Calculated properties

crystal	case	theory	remark	standard deviation over atoms of the initial-state Si 2p shift [eV]
nitrogen-containing SiO₂ on the (110) surface of silicon	mean line of the regular Si atoms inside the amorphous SiO2 in a stack	PBEsol on HSE06 geometries	one small model of the interface; the frozen core made Si's shifts 12% too large in test molecules	0.15
amorphous Hf0.5Zr0.5O2 on amorphous SiO2	mean line of the regular Si atoms inside the amorphous SiO2 in a stack	PBEsol on HSE06 geometries	one small model of the interface; the frozen core made Si's shifts 12% too large in test molecules	0.19